Task: estimate the HSE06 result for Al$_2$AsInSe$_4$Zn (P1).
Answer: calculated smallest valence-to-conduction band separation at the same k-point 2.67 eV and calculated band gap in the presence of spin-orbit coupling 2.56 eV

Q: What does HSE06 give for Li$_2$Mg$_3$O$_6$Zr (C2/m)?
A: The calculated smallest valence-to-conduction band separation at the same k-point is 6.25 eV, the calculated band gap in the presence of spin-orbit coupling is 6.04 eV, the ρ$_{calc}$ is 3.96 g cm⁻³ and the energy relative to the most stable decomposition products is 14 meV atom⁻¹.

Task: estimate the HSE06 result for Cu$_3$Po$_3$SeTa (Cm).
Answer: calculated smallest valence-to-conduction band separation at the same k-point 1.41 eV and calculated band gap in the presence of spin-orbit coupling 0.56 eV

Q: What does HSE06 give for Mg$_{11}$O$_{14}$Ti$_3$ (R3)?
A: The calculated smallest valence-to-conduction band separation at the same k-point is 2.05 eV.